With GGA-PBEsol, we obtain for the rhombohedral In₃Al₂P₅ (112̄0) surface (R3m) (d_slab = 6.1 Å) an ionization potential of 5.48 eV.
With GGA-PBEsol, we obtain for trigonal Zr₁₀AlGaSn₆ (P3̄1m) a D(E) averaged from about 0.4 eV below to about 0.4 eV above EF of 0.602 states/eV per atom.
Calculations on the tetragonal NbSiAs (100) surface (P4/nmm) (d_slab = 5.2 Å) with r²SCAN yield a D(E) averaged from about 0.2 eV below to about 0.2 eV above EF of 0.691 states/eV per atom.
With GGA-PBEsol, we obtain for the orthorhombic sodium sulphide (010) surface (Pnma) (d_slab = 6.5 Å) an ionization potential of 4.14 eV.
In experiments on ZnSiO3 (amorphous), the density is 3.86 g/cm³ (glass). With GGA-PBEsol, we obtain for orthorhombic zinc metasilicate (Ibam) a theoretical density of 3.339 g/cc, an average nearest-neighbor distance of 1.691 angstrom, a lattice parameter a of 9.376 angstrom, a lattice parameter b of 10.92 angstrom, a c lattice constant of 5.496 angstrom and a mean separation ⟨d⟩ between zinc and its 6 closest neighbors of 2.209 angstrom.
With PBE+D3(BJ), we obtain for a neutral F vacancy in matlockite-type BaFCl (P4/nmm) (24-atom cell) a total magnetization of the cell of 1 Bohr magnetons and a largest single-site spin moment (m_max) of 0.032 Bohr magnetons.
Calculations on a neutral Ga-site vacancy (VGa) in CuAu-ordered Ga₂PAs (supercell size: 32 atoms, reference: pure elements) with LDA (remark: doubtful: it includes the strain energy of another functional's geometry) yield a defect formation enthalpy ΔHf of 3.97 eV.
Calculations on an ultrathin sheet of tetragonal CuSnO₂ (P4mm) (3-layer slab) with PBE+D3 (remark: doubtful) yield a D(E) averaged from about 0.2 eV below to about 0.2 eV above EF of 0.273 states/eV per atom.